Simulation summary

formula; case; theory; mixing enthalpy ΔH_mix with respect to HfSnSe4 and HfSnS4 in the same 2D structure [meV per atom]
HfSnSeS3; sheet; PET-OMat-S (machine-learned potential); 11.61